Calculated properties

LAK on r2SCAN geometries predicts that an O atom (bonded to 1 In, 1 Ga and 1 Zn; 3.20 Å from the defect) at an O vacancy holding one H (charge +1; as H on metal; the missing O was bonded to 2 Ga and 1 Zn; nearest metals Ga at 1.8 Å, Zn at 2.1 Å, Ga at 2.3 Å, Zn at 2.9 Å and In at 3.2 Å) in a-InGaZnO (In:Ga:Zn = 2:1:2) (remark: such values missed their lab check; a learned potential made the glass) has a C_Q (e²qQ/h) of ¹⁷O of 3.75 MHz.

DFT-r2SCAN predicts that an O atom (neighbours Ga at 1.88 Å (which has 5 O), In at 2.03 Å (5 O), In at 2.15 Å (6 O); 2.77 Å from the defect) at interstitial H (charge -1; as H on metal; nearest metals Zn at 1.8 Å, In at 1.8 Å, In at 2.8 Å, Ga at 2.9 Å and In at 3.0 Å) in a-InGaZnO (In:Ga:Zn = 4:1:1) (remark: such values missed their lab check; a learned potential made the glass; usually not the lowest form at this charge) has a C_Q (e²qQ/h) of ¹⁷O of 5.53 MHz and a quadrupolar asymmetry parameter η<sub>Q</sub> of 0.37.

HSE06 on r2SCAN geometries gives an O atom (bonded to 4 Zn at 1.90 to 2.01 Å) in amorphous Ga-Zn oxide (Ga:Zn = 1:1) (defect-free, quenched sample 1) (remark: such values missed their lab check; a learned potential made the glass) a C_Q (e²qQ/h) of ¹⁷O of -1.45 MHz.

LAK on r2SCAN geometries gives an O atom (neighbours Zn at 1.95 Å (which has 4 O), Zn at 2.01 Å (4 O), Zn at 2.01 Å (3 O), In at 2.08 Å (5 O); 2.77 Å from the defect) at an O vacancy (charge 0; the missing O was bonded to 1 In and 3 Zn; nearest metals Zn at 1.6 Å, Zn at 1.8 Å, In at 1.9 Å, Zn at 3.1 Å and Zn at 3.2 Å) in amorphous indium zinc oxide with an atomic In:Zn ratio of 1:3 (remark: such values missed their lab check; a learned potential made the glass; it may ionize in a larger cell) a C_Q (e²qQ/h) of ¹⁷O of 2.52 MHz and a quadrupolar asymmetry parameter η<sub>Q</sub> of 0.17.

HSE06 on r2SCAN geometries predicts that an O atom (bonded to 3 In at 2.02 to 2.11 Å) in melt-quenched amorphous InGaZnO<sub>4</sub> (quench rate 270 K/ps) (defect-free, quenched sample 6) (remark: such values missed their lab check; a learned potential made the glass) has a C_Q (e²qQ/h) of ¹⁷O of 4.83 MHz.

DFT-r2SCAN predicts that an O atom (bonded to 2 In and 2 Ga; 3.71 Å from the defect) at an O vacancy (charge 0; the missing O was bonded to 3 In and 1 Zn; nearest metals In at 1.9 Å, In at 2.2 Å, Zn at 2.3 Å, In at 2.3 Å and Zn at 3.2 Å) in amorphous In-Ga-Zn oxide (In:Ga:Zn = 4:2:3) (remark: such values missed their lab check; a learned potential made the glass; it may ionize in a larger cell) has a C_Q (e²qQ/h) of ¹⁷O of 3.71 MHz and a quadrupolar asymmetry parameter η<sub>Q</sub> of 0.26.

HSE06 on r2SCAN geometries predicts that an O atom (bonded to 4 Zn; 3.04 Å from the defect) at an O vacancy holding two H (charge +2; as one H on metal and a hydroxyl; the missing O was bonded to 1 In, 1 Ga and 2 Zn; nearest metals Ga at 1.9 Å, Zn at 2.0 Å, Zn at 2.2 Å, In at 3.1 Å and Ga at 3.5 Å) in a-InGaZnO (In:Ga:Zn = 1:3:6) (remark: such values missed their lab check; a learned potential made the glass) has a C_Q (e²qQ/h) of ¹⁷O of 1.73 MHz.

HSE06 on r2SCAN geometries predicts that an O atom (bonded to 1 In, 1 Ga and 1 Zn; 2.81 Å from the defect) at interstitial H (charge -1; as H on metal; nearest metals Zn at 1.7 Å, In at 1.9 Å, Ga at 2.9 Å, Zn at 3.4 Å and Zn at 3.5 Å) in a-InGaZnO (In:Ga:Zn = 1:1:2) (remark: such values missed their lab check; a learned potential made the glass; usually not the lowest form at this charge) has a C_Q (e²qQ/h) of ¹⁷O of 4.83 MHz.